According to harmonic transition-state theory on rev-vdW-DF2, the reaction Mo((CH3)3CN)* + O* → Mo(CH3C(CH2)(CH3)N)* + OH* on Mo(321) (remark: this method missed its lab check on barriers) has a log₁₀(k_1/s⁻¹), forward step, per site with θ = 1 for each adsorbed reactant, T = 200 °C of -4.1, a log₁₀(k_1/s⁻¹), forward step, per site with θ = 1 for each adsorbed reactant, T = 300 °C of -1.3, a log₁₀(k_1/s⁻¹), forward step, per site with θ = 1 for each adsorbed reactant, T = 400 °C of 0.7 and a log10 of the reverse rate constant in s⁻¹ at 300 °C, per site at unit coverages of 1.5.
According to r²SCAN+rVV10, the band of the bend of OH bonded to Si (mixed with the rock of CH3 bonded to N; 2 modes per cell) at the reacting site after the step O-H* + O-Hf(C5H5)(NMe2)2* → (O)2Hf(C5H5)(NMe2)* + HNMe2 (earlier: HfCp(NMe2)3 binds at O-H and loses NMe2 as HNMe2) on amorphous SiO2 with 4.1 OH/nm² (1.5 nm² per periodic cell) (remark: such values missed their lab check in r2SCAN+rVV10; one small patch, and a learned potential made the glass; the product may have lower forms) has a lowest harmonic frequency in the band of 1137 cm-1, an ω_harm (highest mode of the band) of 1164 cm-1, a harmonic vibrational frequency for an electric field normal to the surface of 1140 cm-1 and an infrared absorption wavenumber (harmonic approx., in-plane field) of 1148 cm-1.
According to DFT (PBEsol), the step along [1-10] on the (110) surface of RuAl (Pm-3m, cubic) (unreconstructed monolayer-high step on vicinal (5 5 -1) with 14.9 Å wide terraces, second most favorable edge termination in PBEsol at the midpoint of the chemical potential range, 7-fold Ru as its least coordinated atom, Al-deficient by 0.5 atoms per step repeat compared with bulk plus terraces, average for 10-fold coordinated Ru with a 3.09 Å bond cutoff) has an outward displacement from the bulk position normal to the vicinal surface of -0.04 angstrom, an average bond length change relative to bulk of -0.8 % and a centre of the occupied d band (ε_d − E_F) of -1.89 eV.
According to optB88-vdW//rev-vdW-DF2, CCHCHCHC(C)CHC adsorbed on the Ru (10-11) facet (remark: the same calculation in rev-vdW-DF2 missed its lab check) has a formation energy relative to CH4(g) and H2(g) of 6.98 eV.
According to r²SCAN+rVV10, the etch step HCl(g) → Cl (on 2 In) + H (on 1 O) (HCl splitting its H-Cl bond, starting over In and O) on bare bixbyite In2O3(111) (1.78 nm² cell) (remark: not checked against measurements) has an energy of the product state with respect to the non-interacting reactants of -2.80 eV.
At the HISS level, a single O2 molecule in an interstitial position in amorphous 2:1 In-Ga oxide (located by a void, where at net charge 0 it sits as triplet molecular O2, one end forming a 2.46 Å In–O bond and the other O free of metal bonds, electron chemical potential at the CBM, referred to gaseous O2) (remark: a learned potential made the glass; not checked against measurements, and a related check on crystals missed; without dispersion; one site in one model) shows a ΔE_f (charge 0) of 2.47 eV, a ΔE_f (charge -1) of 0.38 eV and a ΔE_f (charge -2) of -0.95 eV.
According to ωB97X-D3(BJ), gaseous WF4Cl⁻ (triplet, anion of: chlorotetrafluorotungsten) has a zero-point vibrational energy (ZPVE) of 0.244 eV, a lowest harmonic frequency of 118 cm-1 and a highest vibrational frequency in the harmonic approximation of 658 cm-1.
At the rev-vdW-DF2 level, an ordered monolayer of the thiol C10H5F17S (R-SH → RS* + ½ H2, R = 1H,1H,2H,2H-perfluorodecyl) on pristine (111) facet of Cu (remark: this kind of calculation missed its lab check; without the metal adatoms that real thiolates bind) shows a most stable coverage by energy per molecule (among 2.6, 3.04 and 3.64) of 3.04 molecules/nm².
According to transition-state theory on r²SCAN+rVV10, methoxo(methyl)bis(methylcyclopentadienyl)hafnium adsorbed on a full inhibitor layer of butanal (bound by butanal → C4H7O* + ½ H2; 4.0 per nm²), less one molecule per cell, on bare W(110) (1.48 nm² cell) (remark: not checked against measurements; with estimated vibrations) has an activation energy of non-dissociative desorption at 250 °C (Arrhenius) of 1.01 eV, a log₁₀ of the Arrhenius prefactor for desorption of the intact molecule, in s⁻¹, at 250 °C of 18.8, a log10[k_des,mol (s⁻¹)] at 150 °C of 6.7, a log10[k_des,mol (s⁻¹)] at 250 °C of 9.0 and a log10[k_des,mol (s⁻¹)] at 350 °C of 10.6.
At the DFT (PBEsol) level, brookite (TiO2)_8 containing 2 substitutional Te at Ti positions (a single unstressed quasi-random cell) (remark: the same calculation in r2SCAN+rVV10 missed its lab check; these methods wrongly put other TiO2 phases below rutile; the brookite cell's phonons weren't tested) shows an energy relative to rutile of -36.9 meV per formula unit.
At the DFT (r2SCAN) level, an O atom (bonded to 1 In, 1 Ga and 1 Zn; 2.86 Å from the defect) at an O vacancy holding one H (charge +1; as H on metal; the missing O was bonded to 1 In, 1 Ga and 1 Zn; nearest metals Ga at 1.8 Å, Zn at 2.0 Å, In at 2.5 Å, Zn at 3.3 Å and In at 3.8 Å) in a-In–Ga–Zn–O with cation ratio In:Ga:Zn = 5:1:6 (remark: not checked against measurements; a learned potential made the glass; without the cell's charged background, about 0.2 eV higher per unit of positive charge; with the core hole its sign may differ) shows a ΔE_B(O 1s, initial state) with respect to the pristine-film O average of 0.30 eV and a ΔE_B(O 1s, initial state) with respect to the same site in the defect-free cell of 0.08 eV.
According to DFT (r2SCAN), an O atom (neighbours Ga at 1.84 Å (which has 4 O), Ga at 1.92 Å (4 O), Zn at 2.03 Å (4 O); 2.14 Å from the defect) at an O vacancy (charge 0; the missing O was bonded to 1 In, 2 Ga and 1 Zn; nearest metals Ga at 1.6 Å, In at 1.7 Å, Ga at 2.1 Å, Zn at 2.5 Å and Zn at 3.6 Å) in a-In–Ga–Zn–O with cation ratio In:Ga:Zn = 1:2:1 (remark: such values missed their lab check; a learned potential made the glass) has a ¹⁷O quadrupolar coupling constant C_Q of 5.96 MHz and an asymmetry parameter of the nuclear quadrupole interaction of 0.61.